crystal; case; functional; remark; result
O vacancy holding two H in amorphous InGaZnO4 (cooled at 270 K/ps); mean across sites; HSE; "a learned potential made the glass; not checked against measurements"; "minimum single-hop migration barrier of H among metal sites, q = 0 0.92 eV; smallest single-jump barrier from two H on metal atoms to one on a metal and one in an OH group in the 0 charge state 1.33 eV"
interstitial H in amorphous In-Zn oxide (In:Zn = 1:3); mean over sites; HSE06 (relaxed in HSE06); "a learned potential made the glass; not checked against measurements; in r2SCAN it would probably ionise first at some sites; a larger cell would probably lower r2SCAN's barrier at some sites"; minimum single-hop migration barrier of H among metal sites, q = -1 0.69 eV
oxygen vacancy in amorphous In–Ga–Zn–O (In:Ga:Zn = 2:1:2); mean across sites; HISS; "a learned potential made the glass; not checked against measurements"; Em,min for one vacancy hop, q = +2 0.64 eV